amorphous SiBCN with 8 at.% H (Si₂₈B₂₄N₅₄C₈H₁₀ model), reaction B-N + HBr → B-Br + H-N of one molecule with one B-N bond, arithmetic mean across 3 typical bonds by r2SCAN on r2SCAN+rVV10 geometries (remark: the same calculation in r2SCAN+rVV10 missed its lab check on reaction energies; the glass is a bond-switching model; this glass's gap and easiest reactions may be those of defects; many such bonds gave no path; at some sites the attacked bond doesn't fully break) → reaction energy relative to the gas-phase molecule and the pristine glass (negative = exothermic) 0.70 eV
transfer of one phosphorus atom from adsorbed Mo(NH₃)P(PF₃)₄ to the Mo/N-terminated β-Mo₂N(001) surface to leave adsorbed Mo(NH₃)(PF₃)₄ by r2SCAN+rVV10//rev-vdW-DF2 (remark: this method puts whole depositions too far uphill) → energy of reaction with all species adsorbed separately -0.15 eV
amorphous HfAl2O5, reaction Al-O + H2 → Al-H + H-O of one molecule with one Al-O bond, at one 1.79 Å bond picked as typical, with the attacked Al bonded to 4 O, and the leaving O to 2 Al and 2 Hf at angles of 107°, 109° and 110° to the bond by r2SCAN+rVV10 (remark: this method missed its lab check on reaction energies; a learned potential made the glass; other bonds change too; the search is unsure in glasses with a metal; the attacked bond doesn't fully break) → reaction energy relative to the gas-phase molecule and the pristine glass (negative = exothermic) 1.98 eV
Si0.5Ge0.5(100)-(2×1), with one F on each dimer atom, etch step (*Ge)(*GeF)(*Si)SiF + F(g) → (*Ge)(*GeF)SiF2 + *Si• (F• breaking the Si-Si back bond), at a site where one Si atom starts bonded to F at 1.59, Si at 2.36, Ge at 2.39, Ge at 2.47 Å, 1.22 nm² cell by rev-vdW-DF2//r2SCAN+rVV10 (remark: not checked against measurements; its electronic state is in doubt; one random arrangement of the alloy) → energy of reaction at the most stable site found, referenced to the separated reactants -3.90 eV
elementary step CCHCHCC* + * → CHCC* + CHC* on Cu(111) by rev-vdW-DF2 (remark: not checked against measurements) → energy of reaction with all species adsorbed separately 1.47 eV
amorphous Al₃O₃N network, reaction Al-N + NH3 → Al-NH2 + H-N of one molecule with one Al-N bond, for a representative 2.04 Å bond between the Al under attack (bound to 4 O, 1 N) and the leaving-group N (bound to 4 Al, at 108°, 117° and 124° to the bond) by r2SCAN on r2SCAN+rVV10 geometries (remark: the same calculation in r2SCAN+rVV10 missed its lab check on reaction energies; a learned potential made the glass; other bonds change too; the search is unsure in glasses with a metal; the molecule splits at another bond first) → reaction energy relative to the gas-phase molecule and the pristine glass (negative = exothermic) 2.08 eV
reaction TaCp2(NH)* + H* → TaCp(NH)* + CpH* on N-terminated ε-TaN(10-11) by rev-vdW-DF2 (remark: this method puts whole depositions too far uphill) → energy of reaction with all species adsorbed separately 0.05 eV
amorphous GeSe₂ network, reaction Se-Se + CH3OH → Se-OCH3 + H-Se of one molecule with one Se-Se bond, at one 2.31 Å bond picked for a low product, with the attacked Se bonded to 1 Se and 1 Ge, and the leaving Se to 1 Se and 1 Ge at an angle of 108° to the bond by PBE0-D3(BJ) on r2SCAN+rVV10 geometries (remark: the same calculation in r2SCAN+rVV10 missed its lab check on reaction energies; a learned potential made the glass) → reaction energy relative to the gas-phase molecule and the pristine glass (negative = exothermic) 0.77 eV
the reaction H2O* → OH* + H* on Ru(0001) precovered with 0.6 cymene per nm², 1.59 nm² cell, cymene: p-cymene by RPBE//rev-vdW-DF2 (remark: not checked against measurements) → energy of reaction with all species adsorbed separately -0.26 eV
hydroxylated α-cristobalite SiO₂(101) (single silanols, 4.9 OH/nm²), reaction O-Si(OEt)3* + NH2 → O-Si(OEt)2(OCHMe)* + NH3 (hydrogen abstraction by a radical; following O-H* + Si(OEt)4 → O-Si(OEt)3* + EtOH; the grafted Si is bonded to one O of the surface), simulation box cross-sectional area: 1.63 nm2 by r2SCAN+rVV10 (remark: not checked against measurements) → net energy change from isolated reactants to isolated products -0.49 eV, reaction energy ΔE from non-interacting reactants to adsorbed products, desorption not included -0.75 eV, desorption energy of the gaseous byproduct 0.27 eV
non-crystalline Si₃N₄ with surface concentrations [NH₂] = 4.3 nm⁻² and [NH] = 4.3 nm⁻², etch step (*N)SiF3 + HF(g) → *NH + SiF4(g) (HF breaking the last Si-N back bond; once the site has reacted with 2 HF; the site also has a dative bond to *NH2), initial coordination shell of Si: three F at 1.61, 1.61 and 1.63 Å, two N at 1.73 and 2.15 Å, rupture of the 1.73 Å bond, supercell area 1.16 nm² by RPBE//r2SCAN+rVV10 (remark: not checked against measurements; its edge-sharing tetrahedra may be unusually reactive; one patch of a glass that a learned potential made; one site of one small amorphous model; the surface is metastable, as it has a lower form) → net energy change from isolated reactants to isolated products -1.09 eV, adsorbed product complex energy with respect to the isolated reactants -0.98 eV, desorption energy E_des of the volatile product -0.11 eV
ZnF₂(110) with an extra ZnF₂ formula unit, ligand transfer F* + Sn(acac)2 → acac* + SnF(acac), which hands acac to the added Zn atom (originally bonded to 5 F), periodic surface cell, 1.65 nm² in area by r2SCAN+rVV10 (remark: not checked against measurements) → energy of reaction between the separated reactants and the separated products -1.17 eV, final-state energy before desorption, relative to the separated reactants -1.60 eV, desorption energy of the product molecule 0.43 eV
alpha-AlF₃(112̄0), ligand transfer F* + SiHCl(CH3)2 → Cl* + SiHF(CH3)2, which hands Cl to a top Al atom (originally bonded to 5 F), periodic surface cell, 1.39 nm² in area by r2SCAN+rVV10 (remark: not checked against measurements; the ligand ends on another atom) → reaction energy from the most stable bound state found to the separated products 1.45 eV
amorphous SiOCN with 11% H (modelled as Si40O40N18C10H14), reaction Si-O + HCl → Si-Cl + H-O of one molecule with one Si-O bond, at one 1.62 Å bond picked for a low transition state, with the attacked Si bonded to 3 O and 1 N, and the leaving O to 2 Si at an angle of 111° to the bond by r2SCAN on r2SCAN+rVV10 geometries (remark: the same calculation in r2SCAN+rVV10 missed its lab check on reaction energies; the glass is a bond-switching model; the attacked bond doesn't fully break) → reaction energy relative to the gas-phase molecule and the pristine glass (negative = exothermic) 0.43 eV
Al(CH₃)Cl(ads) → Al(CH₃)(ads) + Cl(ads) on Al/Cu-terminated η2-CuAl(001) in the b < c < a axis setting by r2SCAN+rVV10//rev-vdW-DF2 (remark: this method puts whole depositions too far uphill) → energy of reaction with all species adsorbed separately 0.24 eV
the reaction Ru(EtCp)2* → Ru(cyclo[C(CH2CH2)CHCHCHCH])(EtCp)* + H* on Al/Ru-terminated RuAl(110) by r2SCAN+rVV10//rev-vdW-DF2 (remark: this method puts whole depositions too far uphill; an adsorbate's ring lies on the surface, and has nearly left its metal; the slab's lower magnetic state isn't used) → energy of reaction with all species adsorbed separately -1.72 eV
H-elimination step cyclo[C(CH₃)CCCHCH(O)]* → cyclo[C(CH₂)CCCHCH(O)]* + H* on an Ir(100) slab by RPBE//rev-vdW-DF2 (remark: not checked against measurements) → energy of reaction with all species adsorbed separately 0.06 eV
hydroxylated α-Al₂O₃ (0001) with a bridging OH density of 15.3 nm⁻², reaction O-H* + TaF5 → O-TaF4* + HF (first ligand exchange), simulation box cross-sectional area: 1.37 nm2 by RPBE//r2SCAN+rVV10 (remark: not checked against measurements) → net energy change from isolated reactants to isolated products -0.33 eV, reaction energy ΔE from non-interacting reactants to adsorbed products, desorption not included -0.67 eV, desorption energy of the gaseous byproduct 0.34 eV
amorphous Ga₂O₃ network, reaction Ga-O + HBr → Ga-Br + H-O of one molecule with one Ga-O bond, one typical bond, r = 2.01 Å, θ(Ga–O–Ga) = 112°/136° to it, nearest neighbors of attacked Ga: 6 O, of leaving O: 3 Ga by r2SCAN on r2SCAN+rVV10 geometries (remark: the same calculation in r2SCAN+rVV10 missed its lab check on reaction energies; a learned potential made the glass; other bonds change too; the search is unsure in glasses with a metal; the molecule falls apart with no barrier; includes a lasting rearrangement of the glass) → reaction energy relative to the gas-phase molecule and the pristine glass (negative = exothermic) 2.32 eV
reaction Me-amd* → CH3NC(CH3)NCH2* + H* on Al-terminated Ni2Al3(10-11), Me-amd: N,N'-dimethylacetamidinate by r2SCAN+rVV10//rev-vdW-DF2 (remark: not checked against measurements) → energy of reaction with all species adsorbed separately -0.20 eV
otherwise H-covered Si(110), reaction Ga(CH3)2* + H* → GaCH3* + CH4(g) (elimination from an adsorbed fragment; the group's CH3 leaves with the other site's H, and its Ga atom bonds to that site) at two bonded surface atoms (Si-Ga(CH3)2 and Si-H), 1.25 nm² cell by HSE06-D3(BJ)//r2SCAN+rVV10 with a ωB97M-V cluster correction (remark: not checked against measurements) → E(separated products) − E(initial state) 1.17 eV, ΔE to the adsorbed products (before desorption) 1.02 eV, desorption energy of the gaseous byproduct 0.16 eV
surface reaction Rh(CH₂CHCH₂)₃(ads) + O(ads) → Rh(CH₂CHCH₂)₂(ads) + CH₂CHCH₂O(ads) on Rh(111) by optB88-vdW//rev-vdW-DF2 (remark: this method puts whole depositions too far uphill) → energy of reaction with all species adsorbed separately -1.30 eV
otherwise clean GaAs(001) with the β2(2×4) reconstruction, reaction C2H5* + H* → C2H6(g) (recombinative desorption) at a threefold atom at the trench's edge and the dimer atom that it bears (Ga-C2H5 and As-H), slab model with a 2.55 nm² lateral cell by rev-vdW-DF2//r2SCAN+rVV10 (remark: not checked against measurements; the surface rearranged as it relaxed) → net reaction energy to the desorbed, separated products -0.11 eV, ΔE(ads. products), pre-desorption reaction energy -0.38 eV, desorption energy E_des (gaseous product) 0.26 eV
elementary step Ti(CH₃)₂(ads) + H(ads) → Ti(CH₃)(ads) + CH₄(ads) on C54-TiSi₂(131) (Si/Ti termination, axes a < b < c) by rev-vdW-DF2 (remark: this method puts whole depositions too far uphill) → energy of reaction with all species adsorbed separately 0.58 eV
Al(C₂H₅)I₂* splitting into AlI₂* and C₂H₅* on the (110) facet of D0₂₃-ZrAl₃, Al-terminated by r2SCAN+rVV10//rev-vdW-DF2 (remark: this method puts whole depositions too far uphill) → energy of reaction with all species adsorbed separately 0.14 eV
a-SiO_x with x = 1.5 (simulation cell: Si₄₄O₆₆), reaction Si-Si + H2 → Si-H + H-Si of one molecule with one Si-Si bond, at one 2.41 Å bond picked as typical, with the attacked Si bonded to 4 Si, and the leaving Si to 2 O and 2 Si at angles of 102°, 110° and 118° to the bond by r2SCAN on r2SCAN+rVV10 geometries (remark: the same calculation in r2SCAN+rVV10 missed its lab check on reaction energies; the glass is a bond-switching model) → reaction energy relative to the gas-phase molecule and the pristine glass (negative = exothermic) 0.68 eV
hydroxylated monoclinic HfO₂(1̄11) with 2.3 terminal and 2.3 bridging OH/nm², reaction O-H* + Cu(hfac)(vtms) → O-Cu(vtms)* + Hhfac (first ligand exchange; vtms = vinyltrimethylsilane), slab model with a 1.31 nm² lateral cell by r2SCAN+rVV10 (remark: not checked against measurements) → E(separated products) − E(separated reactants) 0.74 eV, reaction energy at the most stable site found, from separated reactants to separated products -0.14 eV, product-complex energy relative to the separated reactants (products adsorbed, not yet desorbed) -0.18 eV, desorption energy E_des (gaseous product) 0.92 eV
mono-H-terminated Ge(111), one H per top-layer Ge, etch step (*Ge)3Ge(NH2) + HCl(g) → (*Ge)2GeCl(NH2) + *GeH (HCl breaking the Ge-Ge back bond), periodic surface cell, 1.25 nm² in area by r2SCAN+rVV10 (remark: not checked against measurements) → reaction energy referenced to the separated reactants 0.28 eV
*CH₂N → *CH₂ + *N on the Si/Ti-terminated Ti₅Si₃(0001) facet by rev-vdW-DF2 (remark: not checked against measurements; the program warned about an electronic state; an adsorbed atom has sunk below the surface) → energy of reaction with all species adsorbed separately -2.89 eV
PSG with a 1:8 P:Si atomic ratio (modeled as Si₃₂P₄O₇₄), reaction P-O + HBr → P-Br + H-O of one molecule with one P-O bond, one 1.58 Å P–O bond picked for a low transition state and a low product, attacked P bonded to 4 O, leaving O bonded to 1 P and 1 Si at 143° to the bond by r2SCAN on r2SCAN+rVV10 geometries (remark: the same calculation in r2SCAN+rVV10 missed its lab check on reaction energies; the glass is a bond-switching model) → reaction energy relative to the gas-phase molecule and the pristine glass (negative = exothermic) 0.18 eV
amorphous Nb₂O₅ network, reaction Nb-O + H2S → Nb-SH + H-O of one molecule with one Nb-O bond, one bond chosen as representative, 1.94 Å long, coordination 7 O at the attacked Nb and 2 Nb at the leaving O, angle at that O 166° by r2SCAN on r2SCAN+rVV10 geometries (remark: the same calculation in r2SCAN+rVV10 missed its lab check on reaction energies; a learned potential made the glass; other bonds change too; the search is unsure in glasses with a metal; the attacked bond doesn't fully break) → reaction energy relative to the gas-phase molecule and the pristine glass (negative = exothermic) 0.72 eV
Pt–PF₃ bond cleavage in adsorbed Pt(PF₃), giving Pt* + PF₃*, on Pt(111) by rev-vdW-DF2 (remark: this method puts whole depositions too far uphill) → energy of reaction with all species adsorbed separately 0.24 eV